hybrid DFT (HSE06) run on RbLi5O6 (Imm2) (remark: doubtful: the cell and its end members may not have kept one structure) finished: ΔH_mix relative to RbO (Immm) and LiO (Immm) = 96.31 meV per atom
DFT (LDA) run on Li2 O3 Rb1 (Imm2, no. 44) (remark: doubtful: it includes the strain energy of another functional's geometry) finished: ΔH_mix relative to RbO (Immm) and LiO (Immm) = 102.6 meV per atom
DFT-PBEsol run on Rb5LiO6 (Imm2) (remark: doubtful: the cell and its end members may not have kept one structure) finished: ΔH_mix relative to RbO (Immm) and LiO (Immm) = 26.70 meV per atom